First-principles data

## tetragonal GaAu4Sr2Ge3 (space group P-4m2)
r²SCAN results
imaginary part of the interband dielectric function at 0.5 eV: 55
imaginary part of the interband dielectric function at 0.75 eV: 37
imaginary part of the interband dielectric function at 1 eV: 23
imaginary part of the interband dielectric function at 1.25 eV: 18
imaginary part of the interband dielectric function at 1.5 eV: 19
imaginary part of the interband dielectric function at 2 eV: 13

## tetragonal ZnNb2 (space group P42/mnm)
r²SCAN results
imaginary part of the interband dielectric function at 3 eV: 16
imaginary part of the interband dielectric function at 5 eV: 11

## hexagonal GaHf4MgC2 (space group P-6m2)
r²SCAN results
450 nm reflectance: 40 %
550 nm reflectance: 41 %
633 nm reflectance: 51 %
650 nm reflectance: 53 %

## orthorhombic CoV5 (space group Cmmm)
r²SCAN results
intraband plasma frequency: 5.15 eV
root mean square (RMS) electron velocity on the Fermi surface: 3.70 ×10⁵ m/s
λ × ρ0: 7.61 ×10⁻¹⁶ Ω m²
minimum unscreened plasma frequency: 4.67 eV
maximum Drude plasma frequency: 5.69 eV
resistivity × MFP along the best axis: 6.22 ×10⁻¹⁶ Ω m²

## tetragonal palladium (Pd) (space group I4/mmm)
r²SCAN results
main component Vzz of the EFG tensor at Pd: -1.45 ×10²¹ V/m²
electric field gradient asymmetry η at the palladium nucleus: 0.00
size of the Pd NMR quadrupolar coupling CQ: 23.1 MHz
highest Pd NQR frequency: 6.93 MHz

## orthorhombic V2TaB (space group Cmcm)
r²SCAN results
volume-normalized absorption cross section of a small nanosphere in water (400–700 nm): 11 μm²/μm³
volume-normalized absorption cross section of a small nanosphere in water (700–1350 nm): 4.4 μm²/μm³

## C12H14CdCl2N2 (space group P21/c)
r2SCAN+rVV10 results
ΔHf: -0.20 eV atom⁻¹

## C13H10N2O4 (space group P21)
r2SCAN+rVV10 shifted to the HSE06 gap results
n(0): 1.80
optical permittivity ε_opt: 3.25
RI at 589 nm: 1.86
zero-frequency electronic birefringence Δn(0): 0.111
Δn(589 nm): 0.129
Abbe number Vd: 19